Calculated properties

Calculations on Mn2Ga3 (P-3m1) with PET-OMat-S (machine-learned potential) yield a min. optical phonon freq. at Γ (imag. as negative) of 92.29 1/cm.

Calculations on Ca2PbBiO6 (#146) with PBEsol yield a formation energy per atom of -1.9 eV atom⁻¹.

With r2SCAN, we obtain for MgIn2 (I4/mmm) a calculated bandgap energy of 0.0 eV.

With vdW-DF, we obtain for CaMgMo2N6 (#1) (+2% isotropic strain within the (010) plane) a CBM effective mass of 0.76 mₑ.

Calculations on BaSrSb2O6 (#8) with MS1 yield a lowest photon energy hν with α ≥ 10 μm⁻¹ of 1.845 eV, a spectral reflectance at 589 nm of 37.16 %, a refractive index at 589 nm of 3.079, an imaginary refractive index (589 nm) of 1.720, a refractive index at 193 nm of 2.180 and an imaginary refractive index (193 nm) of 0.999.

Calculations on Hf3TiC2S2 (#187) with SCAN (remark: doubtful: it includes the strain energy of another functional's geometry) yield a relative energy vs. P3m1 ordering of 2.441 meV per atom.

Calculations on BaCaHf2O6 (Fm-3m) with r2SCAN yield a formation energy per atom of -3.6 eV atom⁻¹.

Calculations on HgSnBi2 (#225) with PET-OMAD-S (machine-learned potential) yield a formation energy per atom of 0.1 eV atom⁻¹.

Calculations on Ag4SnBi (F-43m) with SevenNet-l3i5 (machine-learned potential) yield a bulk modulus B of 65 GPa.

With PBEsol, we obtain for Ce2CN2O2 (#164) (constrained to the Sm2CN2O2 lattice) a mean NN distance of 1.829 angstrom and a ⟨d⟩ from the Ce site to its 7 NNs of 2.415 angstrom.

With PET-OMat-S (machine-learned potential), we obtain for Nb6Pd7 (#166) a min. optical phonon freq. at Γ (imag. as negative) of 50.85 1/cm.

Calculations on Na2PbGe2Te4 (#12) with PBEsol yield a CBM effective mass of 0.17 mₑ.

Calculations on famatinite-type Cu3SbSe4 (-2.25% isotropic strain within the (110) plane) with PBEsol yield a near-Fermi-level density of states (DOS, window half-width ≈ 0.2 eV) of 0.330 states/eV per atom, an elastic strain energy of 7.002 meV per atom and an avg. in-plane stress (+ = tension) of -2.117 GPa.

Calculations on KCu2AsO4 (I222) with PBEsol+U+D3(BJ) yield a harmonic mean of the directional hole effective masses of 1.136 mₑ.

Calculations on V2GaB (#194) with PET-OMAD-S (machine-learned potential) yield a formation energy per atom of -0.4 eV atom⁻¹.

Calculations on C6H28N6S6Sn2 (#2) with PBEsol yield a formation energy per atom of -0.3 eV atom⁻¹.

With r2SCAN, we obtain for Lu2MnIr4As3 (P-4m2) (on the lattice of La2MnIr4As3) a near-Fermi-level density of states (DOS, window half-width ≈ 0.2 eV) of 0.440 states/eV per atom, an electron spin polarization in an energy window around EF of -35.28 % and a maximum local spin moment of 3.686 μB.

With HSE06, we obtain for RhNiCu3Al5 (P4mm) (+1% biaxial strain in the (100) plane) a calculated bandgap energy of 0.0 eV.

Calculations on KAlTe2 (#84) (-1.5% isotropic strain within the (001) plane) with HSE06 yield a calculated bandgap energy of 2.7 eV.

Calculations on tetragonal lanthanum vanadate (#141) ([100] axis strained uniaxially by -2%) with r2SCAN yield an elastic strain energy of 3.805 meV per atom and a uniaxial stress (tension positive) of -3.870 GPa.

With PBEsol, we obtain for Ni3Co4Al (P4/mmm) a calculated bandgap energy of 0.0 eV.

With PBEsol+DMFT, we obtain for MnNi7 (#225) (under 16 GPa) a calculated bandgap energy of 0.0 eV.

With r2SCAN, we obtain for VFe2Pd6 (Fmmm) (remark: doubtful) a net spin moment of 0.6 μ_B/atom.

With r2SCAN, we obtain for Ga3B3As4Sb2 (#156) (-3.6% isotropic strain within the (0001) plane) a length of lattice vector a of 3.675 angstrom, a lattice parameter c of 19.32 angstrom, a density of 5.768 g/cm³, a mean NN distance of 2.250 angstrom, a longest Sb–X distance (X = first-shell neighbor) of 2.518 angstrom and a strain perpendicular to the (0001) plane of 1.966 %.